First-principles data

Q: What does r2SCAN+rVV10 give for Er4PdTe3 [Cmmm]?
A: The bulk elastic modulus is 64 GPa.

Q: What does r2SCAN+rVV10 give for Pd$_{4}$Se(102) surface [P$\bar{4}$2$_{1}$c]?
A: The γ$_{surf}$ is 1.42 J m-2.